| Crystal | Space group | Case | Method | Remark | Result |
|---|---|---|---|---|---|
| elemental silicon | - | defect pair of a substitutional Al impurity and a substitutional Te impurity, q = 0, S = 1/2, approximately C_3v symmetry | HSE06 hybrid DFT | the cell is far too small for this state | total spin population on the Al atoms 0.02 electrons; total spin population on the Si atoms 0.96 electrons; total spin population on the Te atoms 0.03 electrons |
| aluminium nitride | - | defect pair of a Sc-on-Al substitution and an Al vacancy, Q = 0, S = 3/2, point group ~Cs | r2SCAN on HSE06 geometries | - | total spin population on the Al atoms 0.01 electrons; total spin population on the N atoms 3.00 electrons; total spin population on the Sc atoms 0.00 electrons |
| alpha-aluminium oxide | - | defect pair of a La-on-Al substitution and a Zr-on-Al substitution, charge state 0, total spin 1/2, approximate point group C3 | DD-PBE0 on HSE06 geometries | - | total spin population on the Al atoms 0.02 electrons; total spin population on the La atoms 0.08 electrons; total spin population on the O atoms 0.27 electrons; total spin population on the Zr atoms 0.63 electrons |
| zircon (ZrSiO4) | - | defect pair of an Al-on-Si substitution and a P-on-Si substitution, Q = +1, S = 1/2, point group ~Cs | HSE06 hybrid DFT | - | total spin population on the Al atoms -0.01 electrons; total spin population on the O atoms 1.03 electrons; total spin population on the P atoms 0.00 electrons; total spin population on the Si atoms 0.00 electrons; total spin population on the Zr atoms -0.02 electrons |
| o-hafnium dioxide | #29 | defect pair of an Al-on-Hf substitution and a N-on-O substitution, defect charge -1, S = 1/2, O position (3 × Hf, d_avg = 2.10 Å), ~C1 point symmetry | r2SCAN on HSE06 geometries | the electron may be partly the host's own | total spin population on the Al atoms -0.01 electrons; total spin population on the Hf atoms -0.01 electrons; total spin population on the N atoms 0.85 electrons; total spin population on the O atoms 0.16 electrons |
| ordered Hf0.5Zr0.5O2 | #7 | defect pair of an Al-on-Hf substitution and a W-on-Hf substitution, polar orthorhombic phase, alternating Hf/Zr (001) layers, charge state -2, S = 3/2, approximately C1 symmetry | DD-PBE0 on HSE06 geometries | - | total spin population on the Al atoms 0.00 electrons; total spin population on the Hf atoms 0.04 electrons; total spin population on the O atoms 0.64 electrons; total spin population on the W atoms 2.19 electrons; total spin population on the Zr atoms 0.14 electrons |
| rutile TiO2 | P42/mnm | Al on Ti's site next to Ga on Ti's site, charge -1, spin 1/2, about C1 symmetry | DD-PBE0 on HSE06 geometries | this charge is never the stable one | total spin population on the Al atoms -0.01 electrons; total spin population on the Ga atoms -0.01 electrons; total spin population on the O atoms 1.05 electrons; total spin population on the Ti atoms -0.04 electrons |
| monoclinic zirconium oxide | #14 | defect pair of an Al-on-Zr substitution and a H interstitial defect, charge state -1, total spin 1/2, approximate point group C1 | PBEsol on HSE06 geometries | this charge is never the stable one | total spin population on the Al atoms 0.00 electrons; total spin population on the H atoms 0.01 electrons; total spin population on the O atoms 0.31 electrons; total spin population on the Zr atoms 0.69 electrons |
| diamond (carbon) | - | defect pair of a substitutional Al impurity and a substitutional O impurity, charge state -2, total spin 1/2, approximate point group C1 | DD-PBE0 on HSE06 geometries | - | total spin population on the Al atoms 0.01 electrons; total spin population on the C atoms 0.88 electrons; total spin population on the O atoms 0.12 electrons |
| c-indium sesquioxide | - | defect pair of an Al-on-In substitution and a Mo-on-In substitution, +2 charge state, spin-1/2, at In sites with 6 and 6 O neighbors at average distances of 2.18 and 2.19 Å respectively, near-C1 symmetry | HSE06 hybrid DFT | - | total spin population on the Al atoms 0.00 electrons; total spin population on the In atoms 0.03 electrons; total spin population on the Mo atoms 0.82 electrons; total spin population on the O atoms 0.15 electrons |
| disilicon dinitride oxide | #36 | defect pair of an Al-on-Si substitution and a F-on-O substitution, charge state -1, total spin 1/2, approximate point group C1 | DD-PBE0 on HSE06 geometries | this charge is never the stable one | total spin population on the Al atoms 0.12 electrons; total spin population on the F atoms 0.15 electrons; total spin population on the N atoms 0.21 electrons; total spin population on the O atoms 0.03 electrons; total spin population on the Si atoms 0.48 electrons |
| α-quartz germanium oxide | #152 | Al-on-Ge substitution, net charge +1, spin quantum number 1, approx. C2 local symmetry | DD-PBE0 on HSE06 geometries | - | total spin population on the Al atoms -0.01 electrons; total spin population on the Ge atoms -0.02 electrons; total spin population on the O atoms 2.04 electrons |